Computed values

Compound, Case, Functional, Remark, "Potential energy U, with U = 0 for the slab at rest and the projectile infinitely far away [eV]"
"initially bare Si(100), with buckled dimers (p(2×2)), after adding 10.2 Cl per nm²", "one impact of a neutral 35 eV Ar atom, incident along the normal, aimed at a point 0.1 Å from the highest Si atom, on a line that passes 1.85 Å from Cl 1.0 Å above the top and 0.10 Å from Si at the top, slab at 0 K, at the moment of the greatest force on the projectile", RPBE on r²SCAN geometries, "not checked against measurements; one trajectory, not a mean", 21.05
uncovered amorphous Al₂O₃ surface, "one impact of a neutral 15 eV Ar atom, incident along the normal, aimed at a point 0.1 Å from the middle of the widest gap between the top atoms, on a line that passes 0.60 Å from O 1.6 Å below the top and 1.78 Å from Al 1.7 Å below the top, slab at 0 K, at the moment of the greatest force on the projectile", PBEsol on r²SCAN geometries, "not checked against measurements; one trajectory, not a mean; a learned potential made the glass", 5.28
"HfO₂(1̄11) (monoclinic, fluorinated, 18.3 F/nm²)", "one impact of a neutral 25 eV He atom, incident along the normal, on a line that passes 1.14 Å from F 1.0 Å above the top and 1.30 Å from Hf 0.5 Å below the top, slab at 0 K, at the moment of the greatest force on the projectile", r²SCAN, "not checked against measurements; one trajectory, not a mean", 16.81